Calculated properties

Task: estimate the B3LYP-D4/C-PCM with 12 explicit outer waters result for [Cr(C<sub>2</sub>H<sub>7</sub>O<sub>7</sub>P<sub>2</sub>)(H<sub>2</sub>O)<sub>5</sub>]2+ (solvent: water) (octahedral, quartet, ligand bound by 1 phosphoryl O, protonated at alcohol O and phosphoryl O ×3; ligand, in any protonation state: 1-hydroxyethane-1,1-diphosphonate).
Answer: d<sub>av</sub>(Cr–O_phosphoryl) 1.915 Å, mean Cr–O(H2O) bond length 2.010 Å, no. of H-bonds donated to outer H₂O 10 and number of H-bonds accepted by the solute from the outer waters 6